r2SCAN gives Hf3RhPd2Ga3 (space group No. 174) a Hf 5d orbital occupancy per atom of 2.9, a normalized first moment of the occupied Hf 5d projected density of states about EF of -2.77 eV, a Rh 4d orbital occupancy per atom of 8.2, a normalized first moment of the occupied Rh 4d projected density of states about EF of -3.34 eV, a Pd 4d orbital occupancy per atom of 9.1 and a normalized first moment of the occupied Pd 4d projected density of states about EF of -4.12 eV. r²SCAN+rVV10 gives CaC8O4F4·4H2O (space group No. 11) a conduction-band mass along the layers of 4.8 m₀, an electron density-of-states effective mass of 8.0 m₀, an effective density of states at the conduction band edge at 300 K of 5.6e+20 cm^-3, a gap to the next-higher conduction band of 0.00 eV, a hole effective mass of 15 m₀ and an effective hole mass in the layer plane of 12 m₀. r2SCAN gives La2AlSn2 (space group Immm) an electronic density of states N(EF) with SO coupling of 0.39 per eV per atom. r2SCAN gives Ti2IrZn2 (space group No. 65) a calculated band gap with SOC of 0.00 eV. r²SCAN+rVV10 gives HgPdBr6 (space group No. 12) a heat of formation of -0.32 eV/atom. r2SCAN gives Ba2EuTaO6 (space group R-3) an avg. Bader charge (Ba) of 1.58 e, an avg. Bader charge (Eu) of 2.06 e, an avg. Bader charge (Ta) of 3.00 e and an avg. Bader charge (O) of -1.37 e. r2SCAN gives Hf2InB (space group R-3m) a B 2p orbital occupancy per atom of 2.6 and a normalized first moment of the occupied B 2p projected density of states about EF of -1.90 eV. r2SCAN gives Sc3IrIn3Sn2 (space group No. 189) a worst-axis resistivity scaling figure of merit ρ0 × λ of 35.8 ×10⁻¹⁶ Ω m². r2SCAN predicts that Ca4SnSb (space group No. 123) (remark: metallic, and in good metals electrons carry most of the heat) has a K/μ of 1.62, a longitudinal wave speed cL of 4.50 km/s, a shear-wave speed cs of 2.62 km/s, a mean sound speed of 2.90 km/s, a Debye temperature θD of 265 K and a minimum lattice contribution to the thermal conductivity of 0.51 W m-1 K-1. r²SCAN+rVV10 gives C10H14Cl4 (space group No. 4) an energy spacing of the two uppermost valence bands of 0.00 eV. r2SCAN predicts that Nb2VRu5B2 (space group P4/mbm) has a Bader volume averaged over Nb sites of 12.7 Å3, a Bader volume averaged over V sites of 9.2 Å3, a Bader volume averaged over Ru sites of 15.7 Å3 and a Bader volume averaged over B sites of 7.2 Å3. r2SCAN predicts that Ti3RhN (space group No. 221) has a reflectance at a wavelength of 450 nm of 48 %, a reflectance at a wavelength of 550 nm of 53 %, a reflectance at a wavelength of 633 nm of 53 % and a reflectance at a wavelength of 650 nm of 54 %.